Q: What does DFT (LDA) give for the Mo2 Nb1 Ti1(010) surface in Imm2, #44 (4.4 Å thick film)?
A: The surface energy is 2.87 J/m².

Task: estimate the DFT-r2SCAN result for the (10-10) surface of hcp Hf in P63/mmc (13.7 Å film) (remark: doubtful: it includes the strain energy of another functional's geometry).
Answer: surface energy 2.11 J/m²

Task: estimate the MACE-MPA-0 (machine-learned potential) result for the Mn3 Sn1(0001) surface in P6₃/mmc, #194 (8.5 Å thick film).
Answer: surface energy 1.22 J/m²

Q: What does SevenNet-0 (machine-learned potential) give for the Ga2 P1 Sb1(11-20) surface in P3m1, #156 (8.1 Å thick film)?
A: The surface energy is 0.36 J/m².

Task: estimate the DFT (LDA) result for the (010) surface of sinoite (disilicon dinitride oxide) (11.0 Å thick film).
Answer: surface energy 2.36 J/m²

Task: estimate the DFT-PBE result for the Ca1 Co4 Si4 Zr1(010) surface in C2/m, #12 (3.8 Å thick film) (remark: doubtful: it includes the strain energy of another functional's geometry).
Answer: surface energy 2.05 J/m²

Q: What does PET-OMAD-S (machine-learned potential) give for the Cu6 Pt1(100) surface in C2/m, #12 (12.9 Å thick film)?
A: The surface energy is 1.76 J/m².

Task: estimate the PET-OMAD-S+D3(BJ) (machine-learned potential) result for the As1 Na1 Zn1(100) surface in P4/nmm, #129 (8.2 Å thick film).
Answer: surface energy 0.91 J/m²

Q: What does DFT-PBE give for the N2 Ta1 V1(11-20) surface in P-6m2, #187 (7.2 Å thick film)?
A: The surface energy is 2.91 J/m².

Q: What does DFT-PBE give for the Cr1 Fe1 Te2(010) surface in Imm2, #44 (17.1 Å thick film)?
A: The surface energy is 0.63 J/m².

Task: estimate the DFT-PBE result for the Al4 As1 P3(11-20) surface in R3m, #160 (9.8 Å thick film).
Answer: surface energy 0.83 J/m²

Q: What does DFT-r2SCAN give for the (010) surface of TiVO4 in Pmn21 (7.4 Å film) (remark: doubtful: it includes the strain energy of another functional's geometry)?
A: The surface energy is 0.71 J/m².